Calculated properties

According to LDA, CuAlCl2Br2 (Cm) (+2% uniaxial strain along [010], other dimensions held) (remark: doubtful) has a hole mass (harmonic mean over directions) of 2.479 m_e.
According to PBEsol, SiO2 (silicon(IV) oxide) (Fddd) has a hole mass (harmonic mean over directions) of 2.362 m_e.
According to GFN1-xTB (tight binding), ordered AgCl0.6I0.4 (Immm) (biaxially strained by +3% in the (001) plane) (remark: doubtful) has a hole mass (harmonic mean over directions) of 0.637 m_e.
According to PBE+D3(BJ), ZrNI (R-3m) (-0.5% biaxial strain in the (0001) plane) has a hole mass (harmonic mean over directions) of 0.600 m_e, an energy relative to the unstrained cell of 0.764 meV/atom and a mean in-plane stress, positive in tension of -1.104 GPa.
According to r2SCAN, O6Sr2TiZr (P4/mmm) (remark: doubtful) has a hole mass (harmonic mean over directions) of 1.317 m_e.
At the r2SCAN level, α-Si3N4 (P31c) (+0.5% biaxial strain in the (11-20) plane) shows a hole mass (harmonic mean over directions) of 1.414 m_e.
At the vdW-DF-cx level, moschelite (dimercury diiodide) (at 2 GPa) shows a hole mass (harmonic mean over directions) of 0.389 m_e.
According to r2SCAN, wurtzite cadmium(II) selenide (biaxially strained by -2.4% in the (0001) plane) has a hole mass (harmonic mean over directions) of 0.266 m_e, an energy relative to the unstrained cell of 9.354 meV/atom and a mean in-plane stress, positive in tension of -2.059 GPa. In the lab, unstrained CdSe (P63mc) shows a hole mass of 0.6 m_e.
According to PBE+U, O9Pb3Ti2Zr (Cmmm) (remark: doubtful) has a hole mass (harmonic mean over directions) of 0.495 m_e.
At the PBE+D3(BJ) level, Al4Sb2AsP (P-42m) shows a hole mass (harmonic mean over directions) of 0.202 m_e.
At the mBJ level, InAlO3 (R-3c) shows a hole mass (harmonic mean over directions) of 4.149 m_e.
According to BLYP, ordered SnS1.4Se0.6 (P3m1) has a hole mass (harmonic mean over directions) of 0.588 m_e.
At the r2SCAN+D3(BJ) level, 8H-carborundum (P63mc) (-1.5% uniaxial deformation along [0001]) shows a hole mass (harmonic mean over directions) of 0.501 m_e, an energy relative to the unstrained cell of 4.224 meV/atom and a uniaxial stress, positive in tension of -8.880 GPa. In the lab, SiC (6H, P63mc) shows a hole mass of 1 m_e (p-type, Hall measurements).
At the PBE+D3(BJ) level, MoS2Se2W (P-3m1) (+0.5% uniaxial deformation along [1-100]) (remark: doubtful: the gap is so narrow that the bands may be inverted) shows a hole mass (harmonic mean over directions) of 1.008 m_e.
According to r2SCAN, Cs2BiSbO4 (C2) has a hole mass (harmonic mean over directions) of 3.374 m_e.
According to LDA, CO4Si (C2221) has a hole mass (harmonic mean over directions) of 1.816 m_e and a highest zone-centre vibration of the computed cell of 1235 cm⁻¹.